DFT results

PBEsol gives tetragonal Ga4Co3Mn [P4/mmm, tetragonal] a magnetic moment of 0.30 μB/atom.
SOGGA gives a (100)-oriented surface of monoclinic Cr2Sr3O8 [C2, monoclinic] (12.9-Å-thick slab) a magnetic moment of 0.15 μB/atom.
TASK gives Mg4TiIn [Amm2] a magnetic moment of 0.52 μB/atom.
HSEsol gives a (010)-oriented surface of orthorhombic Mo2BaF8 [Immm, orthorhombic] (4.2-Å-thick slab) (remark: not the ground state) a magnetic moment of 0.55 μB/atom.
SCAN predicts that V3Se4 [C2/m] has a magnetic moment of 0.97 μB/atom.
PBEsol+SOC gives a slab cut parallel to the (0001) plane of Co2Ir2Ru (film thickness ~10 Å, plane indexed on the ordered lattice, Ag replacing the outermost Ir atoms) a magnetic moment of 0.48 μB/atom.
r²SCAN gives the (110) surface of Ti5NbCo4 [P4/mmm] (6.3 Å film) (remark: doubtful) a magnetic moment of 0.05 μB/atom.
LDA predicts that a (110)-oriented surface of monoclinic MnMg13 [C2/m, monoclinic] (14.2-Å-thick slab) (remark: not the ground state) has a magnetic moment of 0.20 μB/atom.
HISS gives a (10-10)-oriented surface of trigonal MnBaP2Se8 [P-3, trigonal] (15.8-Å-thick slab) a magnetic moment of 0.25 μB/atom.
PBEsol gives tetragonal NiPd2CoFe4 [P4/mmm, tetragonal] a magnetic moment of 1.70 μB/atom.
PBEsol gives a (100)-oriented surface of monoclinic Cr2Sc2CSi2 [C2/m, monoclinic] (12.7-Å-thick slab) a magnetic moment of 0.26 μB/atom.
r²SCAN predicts that the (010) surface of Fe5NiAl6 [Cmmm] (6.0 Å film) has a magnetic moment of 0.92 μB/atom.
PBEsol+SOC predicts that orthorhombic CoTeO3 [Pnma, orthorhombic] (remark: not the ground state) has a magnetic moment of 0.60 μB/atom.
HSE06 gives the (001) surface of FeAs4 [C2/m] (4.6 Å film) a magnetic moment of 0.39 μB/atom.
PBEsol gives the (11-20) surface of Mn4AuC2As [P-6m2] (5.9 Å film) a magnetic moment of 1.14 μB/atom.
HSE06 gives the (001) surface of NaRuBi2O6 [P21/c] (12.0 Å film) (remark: not the ground state) a magnetic moment of 0.30 μB/atom.
HISS gives cubic GaCoRhFe [F-43m, cubic] a magnetic moment of 1.25 μB/atom.
HSE06 gives a (100)-oriented surface of tetragonal NiFeMn2 [I-4m2, tetragonal] (7.0-Å-thick slab) a magnetic moment of 2.90 μB/atom.
HISS predicts that tetragonal AlFe3 [I4/mmm, tetragonal] (remark: doubtful: the run may have ended in a false, metastable or unconverged electronic or spin state) has a magnetic moment of 2.02 μB/atom. Experiment gives AlFe3 (Fm-3m) a saturation moment per atom of 1.3 μB.
PBEsol+SOC predicts that a (001)-oriented surface of tetragonal VMg4O5 [I4/m, tetragonal] (4.2-Å-thick slab) (remark: not the ground state) has a magnetic moment of 0.30 μB/atom.
HSE06 gives Np2Ni2In [P4/mbm] (remark: not the ground state) a magnetic moment of 1.58 μB/atom.
r²SCAN gives tetragonal Co3Ti [I4/mmm, tetragonal] (remark: doubtful) a magnetic moment of 0.92 μB/atom.
HSE06 predicts that the (11-20) surface of SrCrF6 [R-3m] (7.1 Å film) has a magnetic moment of 0.25 μB/atom.
PBEsol gives the (11-20) surface of NaMgCuF6 [P312] (7.7 Å film) a magnetic moment of 0.07 μB/atom.
HSE06 predicts that orthorhombic V3GeO8 [Immm, orthorhombic] has a magnetic moment of 0.25 μB/atom.
HSE06 gives a (11-20)-oriented surface of rhombohedral Cu4Ag2Ni [R3m, rhombohedral] (4.0-Å-thick slab) a magnetic moment of 0.12 μB/atom.
HSE06 predicts that monoclinic RuGdO4 [P21/c, monoclinic] (remark: not the ground state) has a magnetic moment of 1.67 μB/atom.
r²SCAN predicts that the (110) surface of Tl2ReCl2Br4 [C2/m] (17.2 Å film) (remark: not the ground state) has a magnetic moment of 0.33 μB/atom.
HISS gives cubic RuLaBa2S6 [Fm-3m, cubic] (remark: not the ground state) a magnetic moment of 0.30 μB/atom.
PBEsol gives Mo4CoGaSe8 [F-43m] a magnetic moment of 0.14 μB/atom.
r²SCAN gives monoclinic IrBa3O6 [C2/m, monoclinic] a magnetic moment of 0.30 μB/atom.
HSE06 gives DyCu2Si2 [I4/mmm] a magnetic moment of 0.94 μB/atom.